First-principles data

compound  method  remark  result
In0.1875Ga0.8125N/In0.0625Ga0.9375N on GaN(0001)  HSE06+SOC  this method failed a lab check: barrier for holes  ΔE_v (In0.1875Ga0.8125N relative to In0.0625Ga0.9375N) 0.111 eV
In0.125Al0.8125Ga0.0625N–InxAl1−xN (x = 0.3125) heterointerface (substrate: GaN(0001))  HSE06+SOC  this method failed a lab check: barrier for holes  ΔE_v (In0.125Al0.8125Ga0.0625N relative to In0.3125Al0.6875N) -0.230 eV